Calculated properties

crystal	case	method	remark	result
amorphous indium gallium zinc oxide with an atomic ratio of In:Ga:Zn = 1:1:2	O atom (bonded to 1 Ga and 3 Zn; 2.87 Å from the defect) at an O vacancy holding one H (charge +1; as H on metal; the missing O was bonded to 1 In and 2 Zn; nearest metals Zn at 1.8 Å, Zn at 1.9 Å, In at 2.8 Å, Zn at 2.8 Å and Zn at 3.3 Å)	HSE06 on r2SCAN geometries	such values missed their lab check; a learned potential made the glass	quadrupole coupling C_Q of ¹⁷O -2.58 MHz
amorphous InGaZnO4	O atom (bonded to 2 In and 1 Zn; to 2 In and 2 Zn without the defect; 2.53 Å from the defect) at interstitial H (charge -1; as H on metal; nearest metals Ga at 1.6 Å, Zn at 1.7 Å, In at 2.9 Å, Zn at 3.0 Å and Zn at 3.5 Å)	LAK on r2SCAN geometries	such values missed their lab check; a learned potential made the glass; usually not the lowest form at this charge; includes a lasting rearrangement of the glass	quadrupole coupling C_Q of ¹⁷O 3.73 MHz
amorphous indium gallium zinc oxide with an atomic ratio of In:Ga:Zn = 2:2:1	O atom (bonded to 2 In and 1 Ga; 2.95 Å from the defect) at interstitial H (charge -1; as H on metal; nearest metals Ga at 1.7 Å, Zn at 1.7 Å, In at 3.0 Å, Ga at 3.0 Å and In at 3.2 Å)	r²SCAN	such values missed their lab check; a learned potential made the glass; usually not the lowest form at this charge; includes a lasting rearrangement of the glass	quadrupole coupling C_Q of ¹⁷O 5.19 MHz; field-gradient asymmetry η 0.59
amorphous indium gallium zinc oxide with an atomic ratio of In:Ga:Zn = 2:1:1	O atom (bonded to 3 In and 1 Ga; 3.39 Å from the defect) at interstitial H (charge +1; as a hydroxyl; nearest metals In at 2.6 Å, Ga at 2.6 Å, In at 2.6 Å, Ga at 2.6 Å and In at 2.9 Å)	HSE06 on r2SCAN geometries	such values missed their lab check; a learned potential made the glass; includes a lasting rearrangement of the glass	quadrupole coupling C_Q of ¹⁷O 2.47 MHz
amorphous Ga-Zn-O with Ga:Zn = 1:5	O atom (bonded to 1 Ga and 2 Zn; 3.94 Å from the defect) at an O vacancy holding one H (charge +1; as H on metal; the missing O was bonded to 1 Ga and 2 Zn; nearest metals Ga at 1.9 Å, Zn at 2.0 Å, Zn at 2.6 Å, Zn at 2.8 Å and Zn at 2.9 Å)	r²SCAN	such values missed their lab check; a learned potential made the glass; includes a lasting rearrangement of the glass	quadrupole coupling C_Q of ¹⁷O 4.83 MHz; field-gradient asymmetry η 0.37
amorphous In-Ga-Zn oxide (In:Ga:Zn = 1:3:6)	O atom (bonded to 1 In, 1 Ga and 1 Zn; 2.84 Å from the defect) at an O vacancy holding two H (charge +2; as one H on metal and a hydroxyl; the missing O was bonded to 1 Ga and 3 Zn; nearest metals Ga at 1.8 Å, Zn at 2.1 Å, Zn at 2.3 Å, Zn at 2.8 Å and Zn at 3.3 Å)	LAK on r2SCAN geometries	such values missed their lab check; a learned potential made the glass; the structure isn't a minimum in HSE06	quadrupole coupling C_Q of ¹⁷O 5.03 MHz
amorphous indium gallium zinc oxide with an atomic ratio of In:Ga:Zn = 10:1:1	O atom (bonded to 3 In; 3.20 Å from the defect) at an O vacancy (charge +2; the missing O was bonded to 2 In and 1 Zn; nearest metals In at 2.1 Å, Zn at 2.2 Å, In at 2.6 Å, In at 3.3 Å and In at 3.4 Å)	HSE06 on r2SCAN geometries	such values missed their lab check; a learned potential made the glass	quadrupole coupling C_Q of ¹⁷O 5.40 MHz
amorphous In-Ga-Zn oxide (In:Ga:Zn = 3:1:2)	O atom (bonded to 3 In and 1 Zn at 2.02 to 2.27 Å), defect-free, quenched sample 5	HSE06 on r2SCAN geometries	such values missed their lab check; a learned potential made the glass	quadrupole coupling C_Q of ¹⁷O -1.16 MHz
amorphous indium gallium zinc oxide with an atomic ratio of In:Ga:Zn = 4:2:3	O atom (bonded to 1 In, 1 Ga and 1 Zn at 1.82 to 2.11 Å), defect-free, quenched sample 6	r2SCAN with semicore states	such values missed their lab check; a learned potential made the glass	quadrupole coupling C_Q of ¹⁷O 4.43 MHz
amorphous In-Ga-O with In:Ga = 1:1	O atom (bonded to 3 In and 1 Ga at 1.85 to 2.43 Å), defect-free, quenched sample 4	r²SCAN	such values missed their lab check; a learned potential made the glass	quadrupole coupling C_Q of ¹⁷O -3.02 MHz; field-gradient asymmetry η 0.74
amorphous indium gallium zinc oxide with an atomic ratio of In:Ga:Zn = 2:1:3	O atom (neighbours Zn at 1.96 Å (which has 4 O), In at 2.05 Å (4 O), Zn at 2.13 Å (5 O), In at 2.15 Å (6 O); 3.6 Å from the defect) at an O vacancy holding one H (charge -1; as H on metal; the missing O was bonded to 1 In and 2 Zn; nearest metals Zn at 1.9 Å, Zn at 2.2 Å, In at 2.4 Å, In at 2.8 Å and Zn at 3.1 Å)	r²SCAN	such values missed their lab check; a learned potential made the glass; it may ionize in a larger cell; metals trap two of the electrons, and in HSE06 such forms are almost never as stable as charge +1	quadrupole coupling C_Q of ¹⁷O 2.78 MHz; field-gradient asymmetry η 0.69
Ga2O3 in the amorphous state	O atom (bonded to 3 Ga; 3.02 Å from the defect) at an O vacancy holding one H (charge -1; as H on metal; the missing O was bonded to 3 Ga; nearest metals Ga at 1.6 Å, Ga at 1.6 Å, Ga at 2.1 Å, Ga at 3.3 Å and Ga at 3.4 Å)	LAK on r2SCAN geometries	such values missed their lab check; a learned potential made the glass; metals trap two of the electrons, and in HSE06 such forms are almost never as stable as charge +1	quadrupole coupling C_Q of ¹⁷O 6.00 MHz